Simulation summary

When Pd on Mg's site in MgZnSe2 (space group P-4m2) (an ordered alloy) is calculated with r2SCAN+rVV10, the Bader charge on Pd for defect charge state q = 0 is 0.29 e, the Bader charge on Pd for defect charge state q = -1 is 0.14 e and the Bader charge on Pd for defect charge state q = -2 is -0.23 e.